tetragonal (P42/nmc) Hf0.5Zr0.5O2 with Sc on 12.5% of the cation sites and Nb on 12.5% of the cation sites, stress-free, one quasi-random Hf12Zr12Sc4Nb4O64 cell / HSE (remark: the same calculation in r2SCAN+rVV10 missed its lab check; the tetragonal cell is distorted, and is tetragonal only on average) / direction-averaged clamped-strain static permittivity 45.7 / minimum principal value of the static relative permittivity tensor at fixed strain 19.3 / intermediate principal static κ at fixed strain 42.6 / largest principal static dielectric constant at fixed strain 75.1
monoclinic (P21/c) Hf0.5Zr0.5O2, clamped to the polar phase's (101) plane at -1% biaxial strain, in its own lowest orientation, one quasi-random Hf16Zr16O64 cell / r²SCAN (remark: not checked against measurements; the monoclinic phase is strongly distorted) / direction-averaged clamped-strain static permittivity 46.9 / static permittivity normal to the film (at fixed strain, with its long axis at about 45° to the film's normal, its twofold axis in the film's plane and the normal within its acute angle) 31.6 / orientationally averaged ε∞ 4.67 / minimum principal value of the static relative permittivity tensor at fixed strain 17.0 / intermediate principal static κ at fixed strain 28.4 / largest principal static dielectric constant at fixed strain 95.3
magnesium-doped TiO₂ anatase with interstitial hydrogen (1 Mg in place of Ti and 2 H_int in 8 formula units), lowest arrangement found, stress-free, space group P1, the ideal anatase cell's axes a ≤ b, single domain at 0 K and fixed strain / GGA-PBEsol (remark: the same calculation in r2SCAN+rVV10 missed its lab check) / isotropic average of the static dielectric tensor 52.0 / static dielectric constant ε0 in the a direction 64.1 / static dielectric tensor component εbb 68.3 / static εr along c 23.7
polar orthorhombic ZrO₂ (space group 29) with cation-site Sc at 6.25% and compensating O vacancies on 1.56% of the O sublattice, (001) film at -1% biaxial strain, one quasi-random Zr30Sc2O63 cell / GGA-PBEsol (remark: not checked against measurements) / direction-averaged clamped-strain static permittivity 25.3 / out-of-plane static relative permittivity of the film, strain-clamped 27.8 / orientationally averaged ε∞ 5.46 / static dielectric constant along the long a axis at fixed strain 21.6 / clamped static relative permittivity along b 26.5 / εcc(0) at fixed strain, c being the polar axis 27.8